First-principles data

Compound  Symmetry  Functional  Remark  Formation energy [eV/atom]
Zr2GeSi3N8  Pm, #6  DFT (LDA)  doubtful: it includes the strain energy of another functional's geometry  -1.29
ordered Zr0.5Ti0.5Si2  Amm2, #38  DFT-PBE  doubtful: it includes the strain energy of another functional's geometry  -0.59
FeCoNi  I4mm  DFT-PBEsol  -  0.01
HfS3  P2_1/m, #11  DFT (LDA)  -  -1.51